According to r²SCAN, Ag3AuZn [C2/m] has an atomic volume of 16.7 Å^3/atom.
According to r2SCAN+rVV10, Na₂LiInI₆ [R3, no. 146] has an atomic volume of 35.6 Å^3/atom.
According to r2SCAN+rVV10, C₁₀H₁₈Cl₂O₂ [P2₁, no. 4] has an atomic volume of 8.6 Å^3/atom.
At the r²SCAN level, Ce₃NiPt₂Pb₂Sn [Amm2, no. 38] shows an atomic volume of 23.3 Å^3/atom.
At the r2SCAN+rVV10 level, C12H14O4S [P21] shows an atomic volume of 9.3 Å^3/atom.
According to r²SCAN, LaYInAl [F-43m, no. 216] has an atomic volume of 27.2 Å^3/atom.
At the r²SCAN level, La₂IrPd₃Al₄ [P-4m2, no. 115] shows an atomic volume of 19.4 Å^3/atom.
According to r²SCAN, Cu2Zn3 [Imma] has an atomic volume of 13.6 Å^3/atom.
According to r2SCAN+rVV10, Sr8NiCu2 [C2/m] has an atomic volume of 41.8 Å^3/atom.
At the r²SCAN level, Mo₄Cr [I4/m, no. 87] shows an atomic volume of 15.0 Å^3/atom.
At the r²SCAN level, KAg2GeF8 [P-1] shows an atomic volume of 14.6 Å^3/atom.
At the r2SCAN+rVV10 level, LiTlCe₂S₄ [Cmcm, no. 63] shows an atomic volume of 25.7 Å^3/atom.
At the r2SCAN+rVV10 level, EuAcS₂ [P4/mmm, no. 123] shows an atomic volume of 26.7 Å^3/atom.
According to r²SCAN, Fe₂Ni₅Rh₄ [C2/m, no. 12] has an atomic volume of 12.2 Å^3/atom.
At the r²SCAN level, CaIrInGa [Cmc21] shows an atomic volume of 20.7 Å^3/atom.
At the r²SCAN level, BiMg₂IrO₈ [Cmmm, no. 65] shows an atomic volume of 11.6 Å^3/atom.
According to r²SCAN, Ba₂BiNpO₆ [C2/m, no. 12] has an atomic volume of 17.0 Å^3/atom.
According to r²SCAN, Hf₂Zr₃Ni₂ [C2/m, no. 12] has an atomic volume of 19.3 Å^3/atom.
At the r²SCAN level, Ca₄Ce₃NpN₈ [R-3m, no. 166] shows an atomic volume of 15.6 Å^3/atom.
At the r²SCAN level, ScAu₃Al₂ [P6₃/mmc, no. 194] shows an atomic volume of 17.6 Å^3/atom.
At the r²SCAN level, Sc₄Sb₂AsSe [P2/m, no. 10] shows an atomic volume of 22.9 Å^3/atom.
According to r2SCAN+U+rVV10, Cs₂MnSnBr₆ [Fm-3m, no. 225] has an atomic volume of 34.6 Å^3/atom.
At the r²SCAN level, Sc₂CoPt [Fm-3m, no. 225] shows an atomic volume of 16.8 Å^3/atom.
According to r²SCAN, Zr4C2P [Cmcm] has an atomic volume of 15.8 Å^3/atom.